DFT results

At the DFT (PBEsol) level, NbPt$_4$ [I4/m, #87] shows an incompressibility of 280 GPa.